Simulation summary

At the PBE0-1/3 level, K3RbSeSO6 in No. 156 (remark: doubtful: it includes the strain energy of another functional's geometry) shows an energy of mixing from K4SeSO6 and Rb4SeSO6 in the P3m1 structure of 20.77 meV/atom.